Formula & Space group & System & Functional & Remark & Result \\
\hline
La$_2$RhPdB$_2$N$_2$ & P$\bar{4}$m2 & - & PET-OMat-S (machine-learned potential) & - & K$_0$ 148 GPa \\
MnAuCoGe & F-43m & on the lattice of MnRhCoGe & HSE & - & net magnetization 1.6 μB/atom \\
intermetallic Sc$_3$FeIn & Pm$\bar{3}$m & on the lattice of La3FeIn & GGA-PBEsol & - & density of states within about 0.2 eV of the Fermi energy 1.139 states/eV per atom; max. atomic spin moment m$_s$ 0.000 μ_B \\
intermetallic Ti$_2$CoCuAl$_4$ & R$\bar{3}$m & +1% biaxial strain in the (11-20) plane, other dimensions held & EAM (force field) & - & strain-induced change in total energy 1.098 meV atom⁻¹; average in-plane normal stress (+ tensile, − compressive) 1.044 GPa \\
Sb8Se9 & R-3m & - & rev-vdW-DF2 & - & lowest zone-center optical phonon frequency (negative if imaginary) 17.92 1/cm \\
ordered Ba$_{0.75}$Sr$_{0.25}$O & Cmmm & - & MACE-MPA-0 (machine-learned potential) & - & formation energy per atom -2.6 eV atom⁻¹ \\
hafnium zirconium niobium sulfide HfZr$_2$NbS$_8$ & C222 & - & MS2 & - & density of states within about 0.4 eV of the Fermi energy 0.379 states/eV per atom \\
intermetallic SrAg$_4$Zn & P$\bar{6}$m2 & +3% biaxial strain in the (0001) plane, other dimensions held & GGA-PBEsol & - & theoretical band-gap energy 0.0 eV \\
intermetallic Pd$_5$AuCu$_8$ & Amm2 & at 10 GPa & optB88-vdW & - & average volume per atom 13 A^3/atom \\
intermetallic VSn & P2$_1$3 & - & r2SCAN+SOC & - & average volume per atom 18 A^3/atom \\
Sb$_2$InSn & P4/mmm & -2% biaxial strain in the (001) plane & r²SCAN & - & average in-plane normal stress (+ tensile, − compressive) -3.407 GPa \\
cadmium manganese selenide CdMnSe$_2$ & Cm & +1.6% biaxial strain in the (001) plane, other dimensions held & PBE0 & - & max. atomic spin moment m$_s$ 4.488 μ_B \\
zirconium cobalt nickel silicide Zr$_2$CoNiSi$_2$ & R$\bar{3}$m & - & AM05 & - & theoretical band-gap energy 0.0 eV \\
iridium nickel phosphide IrNiP & P4/nmm & - & HSE & doubtful: it includes the strain energy of another functional's geometry & formation energy per atom -0.6 eV atom⁻¹ \\
Zr2OsSi2 & C2/m & on the lattice of Zr2FeSi2 & r2SCAN+rVV10 & - & density of states within about 0.2 eV of the Fermi energy 0.397 states/eV per atom \\
Ba$_2$Cu$_2$CoO$_2$Se$_2$ & I4/mmm & - & AM05 & doubtful: it includes the strain energy of another functional's geometry & formation energy per atom -1.2 eV atom⁻¹ \\